First-principles data

Crystal; Space group; System; Method; Remark; Substitution energy [eV]
La2Ir4ZnGe3; P-4m2; Hg substituting for Zn, 1 in 4; N12; doubtful: it includes the strain energy of another functional's geometry; 1.4
cadmium stannate (Cd2SnO4); Pbam; tin-site germanium, on 1 of 4 sublattice sites; BEEF-vdW; doubtful: it includes the strain energy of another functional's geometry; 0.4